First-principles data

At the r2SCAN meta-GGA level, Zr-site vanadium (site 1 of 2) in ordered ZrIn<sub>0.5</sub>Al<sub>0.5</sub> in I-4m2 (1 in 18) shows a substitution energy of 1.29 eV.

According to r2SCAN meta-GGA, the (110) surface of V-W-Ru compound V<sub>5</sub>W<sub>4</sub>Ru in P4/mmm (8.6 Å film) has a surface formation energy of 3.14 J/m².

According to r2SCAN meta-GGA, a neutral Al antisite on the Ti site in Ti-Al compound TiAl<sub>2</sub> in Pmmn (24-atom cell) has a mean outward displacement of first-shell atoms from the defect site of 0.010 Å and a largest host-atom relaxation distance of 0.058 Å.

At the DFT (PBEsol) level, the (100) surface of LaFeGe3 in I4mm (4.3 Å film) shows a magnetization M of 0.46 μ_B/atom.